Simulation summary

r²SCAN predicts that orthorhombic Ho₃P₂S (space group Immm) has a bulk modulus of 98 GPa. r²SCAN+rVV10 predicts that HgBeSe2 (space group I-42d) has an energy of formation of -0.57 eV/atom. AMSET without the carriers' screening of phonons (r²SCAN's bands fitted to HSE06's, with spin-orbit coupling) predicts that orthorhombic ordered Mg₀.₅Zn₀.₅S (space group Pna2₁) (temperature: 900, bands: hse06, carriers: holes, doping: 19) has a mobility of holes at 900 K by AMSET of 2 cm²/(V s), a mobility of holes at 900 K by AMSET along the second-best axis of 2 cm²/(V s), a share of polar phonons in the pure crystal's scattering of holes at 900 K of 93 %, a rate at which polar phonons scatter holes in the pure crystal at 900 K of 472.6 per ps, a mobility with 10¹⁹ holes per cm³ at 900 K by AMSET of 2 cm²/(V s) and a conductivity with 10¹⁹ holes per cm³ at 900 K by AMSET of 3 S/cm. optB86b-vdW predicts that CsSbF6 (space group R-3) has an energy of formation of -2.66 eV/atom.